Within r²SCAN with a full core hole, an O atom (of a hydroxyl; neighbours Zn at 1.99 Å (which has 4 O), Zn at 2.13 Å (4 O), In at 2.29 Å (6 O); H at 0.989 Å; 0.99 Å from the defect) at interstitial H (charge +1; as a hydroxyl; nearest metals Zn at 2.5 Å, Zn at 2.5 Å, In at 2.7 Å, In at 2.9 Å and Zn at 3.1 Å) in amorphous ternary oxide containing indium and zinc in a mole ratio of 1 to 2 (1 eV broadening, energy scale calibrated to ZnO's measured peak) (remark: not checked against measurements; a learned potential made the glass; includes a lasting rearrangement of the glass) is found to have a cross section at the 1st of 3 maxima in the O K-edge NEXAFS spectrum of 0.90 Mb, a peak absorption cross section at the oxygen K edge (2nd peak out of 3) of 1.59 Mb and a maximum cross-section of the 3rd of 3 peaks in the O K-edge absorption spectrum of 0.44 Mb.
Within r²SCAN with half a core hole, an O atom (neighbours Zn at 1.85 Å (which has 4 O), Ga at 1.86 Å (4 O), Ga at 1.88 Å (4 O)) in amorphous ternary oxide containing gallium and zinc in a mole ratio of 2 to 1 (defect-free, quenched sample 8, 1 eV broadening, energy scale calibrated to ZnO's measured peak) (remark: not checked against measurements; a learned potential made the glass) is found to have a cross section at the 1st of 2 maxima in the O K-edge NEXAFS spectrum of 1.20 Mb and a peak absorption cross section at the oxygen K edge (2nd peak out of 2) of 0.51 Mb.
Within r²SCAN with a full core hole, an O atom (neighbours Ga at 1.82 Å (which has 4 O), Zn at 1.97 Å (4 O), In at 2.19 Å (5 O)) in a-InGaZnO (In:Ga:Zn = 2:1:3) (defect-free, quenched sample 4, 1 eV broadening, energy scale calibrated to ZnO's measured peak) (remark: not checked against measurements; a learned potential made the glass) is found to have a cross section at the 1st of 4 maxima in the O K-edge NEXAFS spectrum of 0.93 Mb, a peak absorption cross section at the oxygen K edge (2nd peak out of 4) of 0.70 Mb, a maximum cross-section of the 3rd of 4 peaks in the O K-edge absorption spectrum of 0.38 Mb and an absolute height of the 4th of 4 oxygen K-edge XAS peaks of 0.38 Mb.
Within r²SCAN with a full core hole, an O atom (of a hydroxyl; neighbours Zn at 2.00 Å (which has 4 O), In at 2.18 Å (6 O), In at 2.26 Å (6 O); H at 1.011 Å; 1.01 Å from the defect) at interstitial H (charge +1; as a hydroxyl; nearest metals Zn at 2.3 Å, In at 2.6 Å, In at 2.7 Å, In at 2.8 Å and In at 2.8 Å) in amorphous In-Zn oxide (In:Zn = 2:1) (1 eV broadening, energy scale calibrated to ZnO's measured peak) (remark: not checked against measurements; a learned potential made the glass) is found to have a cross section at the 1st of 2 maxima in the O K-edge NEXAFS spectrum of 0.83 Mb and a peak absorption cross section at the oxygen K edge (2nd peak out of 2) of 1.27 Mb.
Within LAK with a full core hole on r²SCAN geometries, an O atom (neighbours Ga at 1.87 Å (which has 4 O), Ga at 1.90 Å (5 O), Zn at 1.96 Å (4 O)) in amorphous ternary oxide containing gallium and zinc in a mole ratio of 1 to 1 (defect-free, quenched sample 2, 1 eV broadening, energy scale calibrated to ZnO's measured peak) (remark: not checked against measurements; a learned potential made the glass) is found to have a cross section at the 1st of 3 maxima in the O K-edge NEXAFS spectrum of 1.04 Mb, a peak absorption cross section at the oxygen K edge (2nd peak out of 3) of 0.88 Mb and a maximum cross-section of the 3rd of 3 peaks in the O K-edge absorption spectrum of 0.54 Mb.
An O atom (neighbours Zn at 2.02 Å (which has 4 O), In at 2.12 Å (5 O), In at 2.16 Å (5 O), Zn at 2.26 Å (4 O); 1.61 Å from the defect) at an O vacancy (charge +2; the missing O was bonded to 2 In and 2 Zn; nearest metals Zn at 2.1 Å, Zn at 2.2 Å, In at 2.3 Å, In at 2.8 Å and In at 3.3 Å) in amorphous ternary oxide containing indium and zinc in a mole ratio of 1 to 1 (1 eV broadening, energy scale calibrated to ZnO's measured peak) was studied in r²SCAN with a full core hole (remark: not checked against measurements; a learned potential made the glass), where its cross section at the 1st of 3 maxima in the O K-edge NEXAFS spectrum equals 1.02 Mb, its peak absorption cross section at the oxygen K edge (2nd peak out of 3) equals 0.95 Mb and its maximum cross-section of the 3rd of 3 peaks in the O K-edge absorption spectrum equals 0.51 Mb.
Within LAK with a full core hole on r²SCAN geometries, an O atom (neighbours Zn at 1.92 Å (which has 4 O), Zn at 2.08 Å (4 O), In at 2.16 Å (5 O), In at 2.28 Å (5 O); 3.24 Å from the defect) at an O vacancy (charge +2; the missing O was bonded to 1 In, 1 Ga and 1 Zn; nearest metals In at 2.6 Å, Zn at 2.7 Å, Zn at 2.8 Å, Ga at 2.9 Å and In at 3.1 Å) in amorphous InGaZnO4 (cooled at 270 K/ps) (1 eV broadening, energy scale calibrated to ZnO's measured peak) (remark: not checked against measurements; a learned potential made the glass; includes a lasting rearrangement of the glass) is found to have a cross section at the 1st of 3 maxima in the O K-edge NEXAFS spectrum of 0.99 Mb, a peak absorption cross section at the oxygen K edge (2nd peak out of 3) of 0.80 Mb and a maximum cross-section of the 3rd of 3 peaks in the O K-edge absorption spectrum of 0.37 Mb.
An O atom (neighbours Ga at 1.85 Å (which has 4 O), Zn at 1.88 Å (4 O), Zn at 1.91 Å (4 O)) in amorphous Ga-Zn oxide (Ga:Zn = 1:5) (defect-free, quenched sample 2, 1 eV broadening, energy scale calibrated to ZnO's measured peak) was studied in r²SCAN with half a core hole (remark: not checked against measurements; a learned potential made the glass), where its cross section at the 1st of 3 maxima in the O K-edge NEXAFS spectrum equals 1.00 Mb, its peak absorption cross section at the oxygen K edge (2nd peak out of 3) equals 0.92 Mb and its maximum cross-section of the 3rd of 3 peaks in the O K-edge absorption spectrum equals 0.48 Mb.
Within r²SCAN with half a core hole, an O atom (of a hydroxyl; neighbours Ga at 1.91 Å (which has 4 O), Ga at 1.95 Å (5 O); H at 0.992 Å; 0.99 Å from the defect) at interstitial H (charge +1; as a hydroxyl; nearest metals Ga at 2.3 Å, Ga at 2.5 Å, Ga at 2.6 Å, Ga at 2.7 Å and Ga at 2.9 Å) in amorphous ternary oxide containing indium and gallium in a mole ratio of 1 to 5 (1 eV broadening, energy scale calibrated to ZnO's measured peak) (remark: not checked against measurements; a learned potential made the glass) is found to have a cross section at the 1st of 3 maxima in the O K-edge NEXAFS spectrum of 1.05 Mb, a peak absorption cross section at the oxygen K edge (2nd peak out of 3) of 0.93 Mb and a maximum cross-section of the 3rd of 3 peaks in the O K-edge absorption spectrum of 1.35 Mb.
An O atom (neighbours In at 2.09 Å (which has 5 O), In at 2.19 Å (5 O), In at 2.25 Å (6 O)) in amorphous ternary oxide containing indium and zinc in a mole ratio of 5 to 1 (defect-free, quenched sample 5, 1 eV broadening, energy scale calibrated to ZnO's measured peak) was studied in LAK with a full core hole on r²SCAN geometries (remark: not checked against measurements; a learned potential made the glass), where its cross section at the 1st of 4 maxima in the O K-edge NEXAFS spectrum equals 0.95 Mb, its peak absorption cross section at the oxygen K edge (2nd peak out of 4) equals 0.73 Mb, its maximum cross-section of the 3rd of 4 peaks in the O K-edge absorption spectrum equals 0.52 Mb and its absolute height of the 4th of 4 oxygen K-edge XAS peaks equals 0.42 Mb.
An O atom (neighbours Ga at 1.81 Å (which has 4 O), Ga at 1.85 Å (3 O), In at 2.24 Å (6 O); 3.26 Å from the defect) at an O vacancy (charge 0; the missing O was bonded to 1 In and 2 Ga; nearest metals Ga at 1.7 Å, Ga at 1.8 Å, In at 2.6 Å, In at 3.2 Å and Zn at 3.5 Å) in a-InGaZnO (In:Ga:Zn = 2:3:1) (1 eV broadening, energy scale calibrated to ZnO's measured peak) was studied in r²SCAN with a full core hole (remark: not checked against measurements; a learned potential made the glass), where its cross section at the 1st of 2 maxima in the O K-edge NEXAFS spectrum equals 0.86 Mb and its peak absorption cross section at the oxygen K edge (2nd peak out of 2) equals 1.04 Mb.
Within LAK with a full core hole on r²SCAN geometries, an O atom (neighbours In at 2.05 Å (which has 6 O), In at 2.13 Å (6 O), In at 2.14 Å (6 O)) in In2O3 (amorphous) (defect-free, quenched sample 6, 1 eV broadening, energy scale calibrated to ZnO's measured peak) (remark: not checked against measurements; a learned potential made the glass) is found to have a cross section at the 1st of 3 maxima in the O K-edge NEXAFS spectrum of 0.81 Mb, a peak absorption cross section at the oxygen K edge (2nd peak out of 3) of 0.90 Mb and a maximum cross-section of the 3rd of 3 peaks in the O K-edge absorption spectrum of 0.70 Mb.
Within r²SCAN with a full core hole, an O atom (neighbours Zn at 1.90 Å (which has 3 O), Zn at 1.97 Å (4 O), Zn at 2.02 Å (4 O), Zn at 2.05 Å (4 O); 2.74 Å from the defect) at an O vacancy (charge +2; the missing O was bonded to 1 Ga and 3 Zn; nearest metals Zn at 2.3 Å, Zn at 2.5 Å, Zn at 2.6 Å, Ga at 2.8 Å and Zn at 3.2 Å) in a-InGaZnO (In:Ga:Zn = 1:3:6) (1 eV broadening, energy scale calibrated to ZnO's measured peak) (remark: not checked against measurements; a learned potential made the glass; includes a lasting rearrangement of the glass) is found to have a cross section at the 1st of 2 maxima in the O K-edge NEXAFS spectrum of 1.06 Mb and a peak absorption cross section at the oxygen K edge (2nd peak out of 2) of 0.96 Mb.
Within r²SCAN with a full core hole, an O atom (neighbours In at 2.01 Å (which has 5 O), In at 2.11 Å (5 O), In at 2.19 Å (5 O); 2.63 Å from the defect) at an O vacancy (charge +2; the missing O was bonded to 3 In and 1 Ga; nearest metals In at 2.3 Å, In at 2.4 Å, Ga at 2.4 Å, In at 2.5 Å and Ga at 3.7 Å) in amorphous In-Ga-Zn oxide (In:Ga:Zn = 3:2:1) (1 eV broadening, energy scale calibrated to ZnO's measured peak) (remark: not checked against measurements; a learned potential made the glass) is found to have a cross section at the 1st of 4 maxima in the O K-edge NEXAFS spectrum of 0.96 Mb, a peak absorption cross section at the oxygen K edge (2nd peak out of 4) of 0.71 Mb, a maximum cross-section of the 3rd of 4 peaks in the O K-edge absorption spectrum of 0.71 Mb and an absolute height of the 4th of 4 oxygen K-edge XAS peaks of 0.36 Mb.
Within r²SCAN with a full core hole, an O atom (neighbours Ga at 1.93 Å (which has 5 O), In at 2.12 Å (6 O), In at 2.23 Å (6 O), In at 2.26 Å (6 O)) in amorphous ternary oxide containing indium and gallium in a mole ratio of 2 to 1 (defect-free, quenched sample 3, 1 eV broadening, energy scale calibrated to ZnO's measured peak) (remark: not checked against measurements; a learned potential made the glass) is found to have a cross section at the 1st of 3 maxima in the O K-edge NEXAFS spectrum of 0.90 Mb, a peak absorption cross section at the oxygen K edge (2nd peak out of 3) of 0.95 Mb and a maximum cross-section of the 3rd of 3 peaks in the O K-edge absorption spectrum of 1.08 Mb.
An O atom (neighbours Zn at 2.06 Å (which has 4 O), In at 2.13 Å (5 O), In at 2.13 Å (5 O), In at 2.19 Å (6 O)) in a-InGaZnO (In:Ga:Zn = 2:2:1) (defect-free, quenched sample 5, 1 eV broadening, energy scale calibrated to ZnO's measured peak) was studied in LAK with a full core hole on r²SCAN geometries (remark: not checked against measurements; a learned potential made the glass), where its cross section at the 1st of 2 maxima in the O K-edge NEXAFS spectrum equals 1.13 Mb and its peak absorption cross section at the oxygen K edge (2nd peak out of 2) equals 0.82 Mb.
Within r²SCAN with half a core hole, an O atom (neighbours Ga at 1.77 Å (which has 4 O), Ga at 1.78 Å (4 O); 1.89 Å from the defect) at an O vacancy (charge +2; the missing O was bonded to 3 Ga; nearest metals Ga at 2.4 Å, Ga at 2.7 Å, Ga at 2.8 Å, Ga at 3.0 Å and Ga at 3.0 Å) in amorphous Ga2O3 (1 eV broadening, energy scale calibrated to ZnO's measured peak) (remark: not checked against measurements; a learned potential made the glass) is found to have a cross section at the 1st of 5 maxima in the O K-edge NEXAFS spectrum of 0.57 Mb, a peak absorption cross section at the oxygen K edge (2nd peak out of 5) of 1.11 Mb, a maximum cross-section of the 3rd of 5 peaks in the O K-edge absorption spectrum of 0.86 Mb, an absolute height of the 4th of 5 oxygen K-edge XAS peaks of 0.70 Mb and an absolute height of the 5th of 5 oxygen K-edge XAS peaks of 0.53 Mb.
An O atom (neighbours Ga at 1.83 Å (which has 4 O), Ga at 1.83 Å (4 O), Zn at 2.00 Å (5 O)) in amorphous ternary oxide containing gallium and zinc in a mole ratio of 1 to 2 (defect-free, quenched sample 4, 1 eV broadening, energy scale calibrated to ZnO's measured peak) was studied in LAK with a full core hole on r²SCAN geometries (remark: not checked against measurements; a learned potential made the glass), where its cross section at the 1st of 3 maxima in the O K-edge NEXAFS spectrum equals 1.19 Mb, its peak absorption cross section at the oxygen K edge (2nd peak out of 3) equals 0.59 Mb and its maximum cross-section of the 3rd of 3 peaks in the O K-edge absorption spectrum equals 0.50 Mb.
Within LAK with a full core hole on r²SCAN geometries, an O atom (of a hydroxyl; neighbours Ga at 1.89 Å (which has 4 O), Ga at 1.89 Å (4 O); H at 0.973 Å; 0.97 Å from the defect) at interstitial H (charge +1; as a hydroxyl; nearest metals Ga at 2.4 Å, Ga at 2.4 Å, Ga at 2.8 Å, Ga at 3.0 Å and Ga at 3.1 Å) in amorphous ternary oxide containing gallium and zinc in a mole ratio of 5 to 1 (1 eV broadening, energy scale calibrated to ZnO's measured peak) (remark: not checked against measurements; a learned potential made the glass) is found to have a X-ray absorption cross section at the single peak of the oxygen K edge of 1.93 Mb.
An O atom (neighbours In at 2.03 Å (which has 6 O), In at 2.07 Å (5 O), In at 2.10 Å (6 O)) in amorphous ternary oxide containing indium and zinc in a mole ratio of 1 to 3 (defect-free, quenched sample 7, 1 eV broadening, energy scale calibrated to ZnO's measured peak) was studied in LAK with a full core hole on r²SCAN geometries (remark: not checked against measurements; a learned potential made the glass), where its cross section at the 1st of 4 maxima in the O K-edge NEXAFS spectrum equals 0.76 Mb, its peak absorption cross section at the oxygen K edge (2nd peak out of 4) equals 0.97 Mb, its maximum cross-section of the 3rd of 4 peaks in the O K-edge absorption spectrum equals 0.35 Mb and its absolute height of the 4th of 4 oxygen K-edge XAS peaks equals 0.36 Mb.
An O atom (of a hydroxyl; neighbours Zn at 2.10 Å (which has 4 O), In at 2.21 Å (5 O), In at 2.28 Å (5 O); H at 1.007 Å; 1.01 Å from the defect) at interstitial H (charge +1; as a hydroxyl; nearest metals Ga at 2.5 Å, Zn at 2.6 Å, In at 2.7 Å, Zn at 2.8 Å and In at 3.0 Å) in a-InGaZnO (In:Ga:Zn = 2:1:1) (1 eV broadening, energy scale calibrated to ZnO's measured peak) was studied in r²SCAN with a full core hole (remark: not checked against measurements; a learned potential made the glass; includes a lasting rearrangement of the glass), where its cross section at the 1st of 3 maxima in the O K-edge NEXAFS spectrum equals 0.86 Mb, its peak absorption cross section at the oxygen K edge (2nd peak out of 3) equals 1.27 Mb and its maximum cross-section of the 3rd of 3 peaks in the O K-edge absorption spectrum equals 0.38 Mb.
An O atom (neighbours Ga at 1.82 Å (which has 4 O), In at 2.17 Å (5 O), Ga at 2.17 Å (5 O), In at 2.29 Å (6 O)) in amorphous In-Ga oxide (In:Ga = 1:2) (defect-free, quenched sample 6, 1 eV broadening, energy scale calibrated to ZnO's measured peak) was studied in r²SCAN with a full core hole (remark: not checked against measurements; a learned potential made the glass), where its cross section at the 1st of 2 maxima in the O K-edge NEXAFS spectrum equals 1.15 Mb and its peak absorption cross section at the oxygen K edge (2nd peak out of 2) equals 0.93 Mb.
An O atom (neighbours Zn at 1.87 Å (which has 4 O), In at 2.04 Å (5 O), In at 2.12 Å (5 O)) in amorphous In-Ga-Zn oxide (In:Ga:Zn = 4:2:3) (defect-free, quenched sample 6, 1 eV broadening, energy scale calibrated to ZnO's measured peak) was studied in r²SCAN with half a core hole (remark: not checked against measurements; a learned potential made the glass), where its cross section at the 1st of 3 maxima in the O K-edge NEXAFS spectrum equals 0.93 Mb, its peak absorption cross section at the oxygen K edge (2nd peak out of 3) equals 0.93 Mb and its maximum cross-section of the 3rd of 3 peaks in the O K-edge absorption spectrum equals 0.57 Mb.
An O atom (neighbours Ga at 1.83 Å (which has 4 O), Ga at 1.83 Å (4 O), Zn at 1.90 Å (4 O)) in a-InGaZnO (In:Ga:Zn = 1:4:1) (defect-free, quenched sample 1, 1 eV broadening, energy scale calibrated to ZnO's measured peak) was studied in r²SCAN with half a core hole (remark: not checked against measurements; a learned potential made the glass), where its cross section at the 1st of 3 maxima in the O K-edge NEXAFS spectrum equals 1.44 Mb, its peak absorption cross section at the oxygen K edge (2nd peak out of 3) equals 1.44 Mb and its maximum cross-section of the 3rd of 3 peaks in the O K-edge absorption spectrum equals 0.44 Mb.